DFT results

Ba2AuP in Fm-3m, (110) slab, t_film = 8.3 Å by PET-MAD-S 1.6+D3(BJ) (machine-learned potential) => surface energy 0.7 J/m^2
La2RuZn4 in P4/nmm by r2SCAN => near-Fermi-level density of states (DOS, window half-width ≈ 0.4 eV) 0.367 states/eV per atom
W3Mo2GeSi9 in Fmm2, neutral Ge-on-W antisite (next to 3 Ge and 7 Si), 45-atom supercell by BEEF-vdW => near-Fermi-level density of states (DOS, window half-width ≈ 0.4 eV) 0.207 states/eV per atom
tin carbide (SnC) in R-3m, (11-20) slab, t_film = 3.5 Å by PBEsol => WF 3.7 eV
Ti3Pd2Al2 in R-3m, neutral Pd-on-Ti antisite (next to 6 Al, 4 Pd and 4 Ti), relative to the pure elements, supercell of 28 atoms by r2SCAN => formation energy -1.0 eV
SrPdSi in P213, Ag dopant on a Pd site, 1/16 substitution by PBEsol => near-Fermi-level density of states (DOS, window half-width ≈ 0.4 eV) 0.332 states/eV per atom
Hf3S2Se3Te in Cm, 2D sheet, 1L by PET-OMAD-S (machine-learned potential) (remark: doubtful: it includes the strain energy of another functional's geometry) => formation enthalpy -1.3 eV/atom
TiW2MoAl12 in Pmm2, neutral W vacancy (site 2 of 2), relative to the pure elements, supercell of 32 atoms by r2SCAN-L (remark: doubtful: it includes the strain energy of another functional's geometry) => formation energy 0.7 eV
La6GeTe3S2 in C2/m, (010) slab, t_film = 12.9 Å by r2SCAN => near-Fermi-level density of states (DOS, window half-width ≈ 0.2 eV) 0.540 states/eV per atom
Hf2Pt2Se3Te5 in Cm by r2SCAN => near-Fermi-level density of states (DOS, window half-width ≈ 0.4 eV) 0.174 states/eV per atom
VMn2Co in Fm-3m, (110) surface, 8.0 Å film by LDA (remark: doubtful: it includes the strain energy of another functional's geometry) => surface energy 3.3 J/m^2
Ta3NbMn2, (110) film, about 9 Å thick ({110} on the underlying cubic axes), with Ti for the outermost Mn by PBEsol => near-Fermi-level density of states (DOS, window half-width ≈ 0.2 eV) 1.161 states/eV per atom
SrCaTe4 in P4/nbm, neutral Sr vacancy, 24-atom supercell by HSE06 => calculated largest E_g near the Fermi energy 0.667 eV, calculated energy gap between occupied and unoccupied states 0.000 eV
Y4Sb3Bi in Pm-3m by HSEsol => calculated energy gap between occupied and unoccupied states 0.000 eV
CaB2C2 in I4/mcm, (100) surface, 10.7 Å film by HSE06 => electron affinity χ 3.6 eV
Y5Sn3 in I4/mcm, (101) slab, t_film = 13.5 Å by MS-B86bl => WF 3.2 eV
TiMo in Pmmn, (010) slab, t_film = 14.1 Å by PBEsol => surface energy 2.8 J/m^2
BaZn2 in Imma, (110) slab, t_film = 6.3 Å by r2SCAN => near-Fermi-level density of states (DOS, window half-width ≈ 0.2 eV) 0.803 states/eV per atom
CrTi2MoN4 in P3m1, (11-20) slab, t_film = 7.0 Å by HSE06 => WF 3.8 eV
RuPtNi2Si8 in P-1, Co dopant on a Ni site, 1/6 substitution by r2SCAN => a-axis length 3.900 Å, b lattice parameter 6.764 Å, c 6.822 Å, average distance from the impurity site to the 8 nearest atoms 2.334 Å, ΔV/V (per-atom volumes) -0.416 %
InAl4Sb5 in I-4 by PBEsol => formation enthalpy -0.1 eV/atom
CoAuCuSn3 in P-3m1, (10-10) surface, 3.5 Å film by HSE06 (remark: doubtful: it includes the strain energy of another functional's geometry) => surface energy 0.9 J/m^2
vanadium digermanide (VGe2) in P6222, (11-20) slab, t_film = 6.3 Å by r2SCAN+D3(BJ)-ATM => WF 4.2 eV
Rh5NiIn6 in P2/m by TM => near-Fermi-level density of states (DOS, window half-width ≈ 0.4 eV) 0.433 states/eV per atom